When Mn3NiTaZr in R3m is calculated with DFT (r2SCAN), the volume per atom is 15 Å³/atom.

We ran r2SCAN+rVV10 on AgAuRu2Se5 in Pca21 and found that its total magnetic moment per atom is 0.0 μB/atom.

When orthorhombic cobalt diselenide in Pnnm is calculated with DFT (r2SCAN), the formation energy per atom is -0.3 eV per atom. As measured, CoSe2 (phase not stated) has a formation enthalpy of -118.4 kJ/mol (298.15 K, direct synthesis calorimetry).

When AlFeMgTe4 in P3m1 is calculated with DFT (r2SCAN), the magnetisation μ₀M with spins free to rotate is 0.00 T and the energy of the FM state above the lowest magnetic order (collinear or noncollinear) is 304 meV per magnetic atom.

When HfS6Ti in P-1 is calculated with an optimally tuned hybrid (PBE-based, with a spin-orbit correction), the computed band gap indirectness (E_dir − E_g) from the optimally tuned hybrid is 0.02 eV.

We ran DFT (r2SCAN) on CoIn2Lu in Cmcm and found that its maximum local moment m_max is 1.36 μB, its net magnetization is 0.00 T, its spin polarization ratio at the Fermi energy (absolute value) is 0.00 % and its energetic preference for ferromagnetism over the lowest-lying alternative ordering is -17 meV per magnetic atom.

When IrS3Sc in R-3 is calculated with r2SCAN+rVV10, the volume per atom is 18 Å³/atom.

We ran DFT (r2SCAN) on O4RuZr in P21/c and found that its density ρ is 6.03 g/cm^3, its energy above the lowest-energy combination of other phases is 118 meV atom⁻¹ and its cohesive energy (E_coh) is 6.24 eV per atom.

We ran the RPA on a second structure type (on r2SCAN's orbitals) on wurtzite lithium iodide (type: rock salt) and found that its relative energy ΔE of the NaCl-type structure (RPA) is 14 meV atom⁻¹.

We ran r2SCAN+U on O4TiV in C2221 and found that its density ρ is 4.01 g/cm^3 and its energy above the lowest-energy combination of other phases is 30 meV atom⁻¹.

When the (110) face of Al2Co4FeZr in I41/amd is calculated with DFT (r2SCAN), the workfunction is 4.4 eV.

When HgPbSr2 in Fm-3m is calculated with r2SCAN+rVV10, the total magnetic moment per atom is 0.0 μB/atom.